DFT results

[r²SCAN+rVV10] B1 gallium monophosphide, at 1.5 gigapascals: density of states within about 0.2 eV of the Fermi energy = 0.498 states/eV per atom, average Fermi velocity = 8.225 10⁵ m/s, ΔH relative to P63/mmc = -104.8 meV/atom